First-principles data

With r²SCAN, we obtain for the Ru₄TiGe₃ (100) surface in I4/mmm, tetragonal (4.2 Å thick) a surface energy of 1.75 J m-2.

Calculations on the CdTlRbSe₂ (010) surface in C2/m, monoclinic (4.4 Å thick) with r²SCAN (remark: doubtful: it includes the strain energy of another functional's geometry) yield a surface energy of 0.27 J m-2.

With HSE, we obtain for the ZnCa₄Ba (110) surface in P4/mmm, tetragonal (5.4 Å thick) (remark: doubtful: it includes the strain energy of another functional's geometry) a surface energy of 0.41 J m-2.

Calculations on the Y₃C (112̄0) surface in R3̄m, rhombohedral (5.3 Å thick) with rMS-RPBEl (remark: doubtful: it includes the strain energy of another functional's geometry) yield a surface energy of 1.17 J m-2.